Computed values

compound, space group, system, functional, remark, result
2H-SiC, P63mc, started as wurtzite, PBEsol, -, total energy with respect to the R3m structure 2.28 meV atom⁻¹
ScGa2AlN4, Pm, "+2% uniaxial strain along [010], other dimensions held", PBE, -, elastic strain energy 4.151 meV atom⁻¹; tension-positive uniaxial stress 5.530 GPa
orthorhombic ZrHfPbBaO₆, "Pmmm, orthorhombic", "uniaxial strain ∥ [010]: +2%, transverse dimensions constant", PBEsol, doubtful, directionally averaged hole effective mass (harmonic mean) 1.546 m_0
monoclinic FeLiNa₃O₃, "Cc, monoclinic", -, r2SCAN, -, net magnetization 0.00 μ_B/atom
monoclinic AlGa₃N₂AsP, "Cm, monoclinic", biaxially strained by -1.5% in the (010) plane, LDA, -, average volume per atom 15.0 A^3/atom
tetragonal Cd₂TeS, "P4̄m2, tetragonal", -, HSE06, -, computed lowest direct bandgap 1.429 eV
GeSn4C5, R3m, -, PET-MAD-S 1.6 (machine-learned potential), doubtful: it includes the strain energy of another functional's geometry, ΔE_f 1.17 eV/atom
trigonal GaBN₂, "P3m1, trigonal", -, PBEsol, -, CBM effective mass 0.51 m_0
orthorhombic MgSiN₂, "Pna2₁, orthorhombic", biaxially strained by +1% in the (010) plane, PBEsol, -, longest Mg bond length in the first coordination shell 2.134 angstrom; relative change in the (010) interplanar spacing -0.840 %
trigonal SnZrSe₄, "P3̄m1, trigonal", biaxially strained by -1% in the (0001) plane, r2SCAN+D3(BJ), -, elastic strain energy 2.380 meV atom⁻¹; half-trace of the in-plane stress tensor (compression negative) -1.445 GPa
Al2TaNbO8, Cm, -1.5% uniaxial strain along [010], PBEsol, -, longest Ta bond length in the first coordination shell 2.267 angstrom; mean lateral strain ε_lat 0.416 %
trigonal ZrHfS₂Se₂, "P3m1, trigonal", biaxially strained by -1.2% in the (0001) plane, PBE+D3(BJ), -, relative change in the (0001) interplanar spacing 0.486 %